First-principles data

PET-OMAD-S (machine-learned potential) run on A15 Ta3Ge finished: bulk modulus B0 = 184 GPa
MACE-MPA-0 (machine-learned potential) run on V3Mn3Si2 in Pm finished: bulk modulus B0 = 193 GPa
PET-OMAD-S (machine-learned potential) run on InScAl2N4 in Cm finished: bulk modulus B0 = 159 GPa
SevenNet-l3i5 (machine-learned potential) run on PtCoSi2 in P21/m finished: bulk modulus B0 = 177 GPa
MACE-MPA-0 (machine-learned potential) run on ZrNbSi2 in Pmc21 finished: bulk modulus B0 = 169 GPa
SevenNet-0 (machine-learned potential) run on In3Ga2Sb2As3 in R3m finished: bulk modulus B0 = 42 GPa
PBE run on LiTaRu2 in Fm-3m, on the lattice of LiWRu2 finished: bulk modulus B0 = 224 GPa
r2SCAN run on Ta2O5 in Pmmn finished: bulk modulus B0 = 216 GPa
SevenNet-0 (machine-learned potential) run on MnPtCoNi5 in Pmmm finished: bulk modulus B0 = 192 GPa
PET-OMat-S (machine-learned potential) run on Ti3CoSi3Ge in Pm finished: bulk modulus B0 = 140 GPa
MACE-MPA-0 (machine-learned potential) run on Sc6ZnInC2 in P4/mmm finished: bulk modulus B0 = 95 GPa
GFN1-xTB (tight binding) run on In4PAs3 in I-42m finished: bulk modulus B0 = 56 GPa